With PBE+U, we obtain for monoclinic RbKMnO₂ (C2/c) a lattice parameter a of 6.383 angstrom, a length of lattice vector b of 11.96 angstrom, a cell parameter along the c axis of 5.688 angstrom and a β (conventional cell) of 107.1 degrees.